Simulation summary

[PBEsol (partly with r2SCAN force constants) + T-matrix and Boltzmann transport] monoclinic hafnium oxide, molybdenum-for-hafnium substitution, +2 charge state, 1 × 10²⁰ defects per cm³, excluding scattering by free carriers, isotropic average (remark: the same calculation in r2SCAN missed its lab check on dopants that give free carriers; the host's anharmonic force constants fit less well than usual): κ_lat at 300 K with the defects modeled as pure mass disorder = 12.7 W/m-K
[r2SCAN + T-matrix and Boltzmann transport] alpha-Al2O3 (R-3c), P on O's site, charge +5, P relaxed off the site, like an interstitial beside a vacancy, no free-carrier scattering, 1e20 defects/cm³, averaged over directions (remark: this method missed its lab check on dopants that give free carriers; the defect's scattering is probably a little low): phonon thermal conductivity at 300 K with defect-induced force-constant changes but no mass difference = 24.6 W/m-K
[PBEsol (partly with r2SCAN force constants) + T-matrix and Boltzmann transport] c-indium oxide, carbon-for-indium substitution, In site symmetry C2, defect charge +1, C off-site (interstitial + vacancy type), excl. free-carrier scattering, N_def = 1e20 cm^-3 (remark: the same calculation in r2SCAN missed its lab check on dopants that give free carriers; the defect's scattering is probably a little low; rough, as an atom is too loosely held to be harmonic): lattice thermal conductivity at 300 K with a boundary scattering length of 20 nm = 2.83 W/m-K, lattice thermal conductivity at 300 K with a boundary scattering length of 100 nm = 4.15 W/m-K, lattice thermal conductivity at 300 K with a boundary scattering length of 1000 nm = 6.53 W/m-K
[r2SCAN + T-matrix and Boltzmann transport] 4H-silicon carbide (P6_3mc, no. 186), hydrogen-for-carbon substitution, 4H structure, H off-center at the quasicubic C site, 1×10²⁰ defects per cm³ in the +1 charge state, ignoring scattering by free carriers, averaged over crystal directions (remark: this method missed its lab check on dopants that give free carriers; the defect's scattering is probably a little low): phonon thermal conductivity at 300 K with defect-induced force-constant changes but no mass difference = 117 W/m-K